{"formula": "monoclinic SnGe₂Si₃N₈", "sg": "C2", "case": "Ga atom occupying a Si lattice site (GaSi) (site 2 of 2), substitution level 1/6", "xc": "HSEsol", "calculated widest band gap in the vicinity of the Fermi level [eV]": 2.187, "calculated energy of the lowest unoccupied state relative to the highest occupied state [eV]": 1.129, "cell spin magnetic moment [μB]": 1, "max. atomic spin moment m_s [μB]": 0.502}
{"formula": "trigonal ordered Sn₀.₂Si₀.₈C", "sg": "P3m1", "case": "Ga atom occupying a Si lattice site (GaSi) (site 3 of 4), substitution level 1/12", "xc": "r²SCAN", "calculated widest band gap in the vicinity of the Fermi level [eV]": 1.643, "calculated energy of the lowest unoccupied state relative to the highest occupied state [eV]": 0.000}
{"formula": "trigonal B₂NP", "sg": "P3m1", "xc": "HSE06@PBE", "calculated widest band gap in the vicinity of the Fermi level [eV]": 1.243, "calculated energy of the lowest unoccupied state relative to the highest occupied state [eV]": 1.243}
{"formula": "8H-ZnS", "sg": "P6₃mc", "xc": "PBE0@PBE", "calculated widest band gap in the vicinity of the Fermi level [eV]": 3.933, "calculated energy of the lowest unoccupied state relative to the highest occupied state [eV]": 3.933, "measured": "band gap 3.83 eV (8H)"}
{"formula": "orthorhombic InGaAlP₃", "sg": "Imm2", "case": "Sb atom occupying a P lattice site (SbP) (next to 2 Al and 2 In), substitution level 1/15", "xc": "HSE06@PBE", "calculated widest band gap in the vicinity of the Fermi level [eV]": 2.078, "calculated energy of the lowest unoccupied state relative to the highest occupied state [eV]": 2.078}
{"formula": "monoclinic Al₄Te₂SeS", "sg": "Pm", "case": "Sn atom occupying an Al lattice site (SnAl) (site 1 of 4), 6.25% Sn-doped, at a (100) biaxial strain of +0.5% (ordered structure's axes)", "xc": "HSE06@PBE", "remark": "doubtful", "calculated widest band gap in the vicinity of the Fermi level [eV]": 0.659}
{"formula": "t-HfO₂", "case": "F atom occupying an O lattice site (FO), biaxial ε_∥ = -3% on (001), 25% F", "xc": "PBEsol", "calculated widest band gap in the vicinity of the Fermi level [eV]": 3.450, "calculated energy of the lowest unoccupied state relative to the highest occupied state [eV]": 0.000, "measured": "undoped HfO2 (phase not stated): band gap 5.68 eV (approximate value)"}
{"formula": "trigonal InGa₄AlP₆", "sg": "P3m1", "xc": "r²SCAN", "calculated widest band gap in the vicinity of the Fermi level [eV]": 1.277, "calculated energy of the lowest unoccupied state relative to the highest occupied state [eV]": 1.277}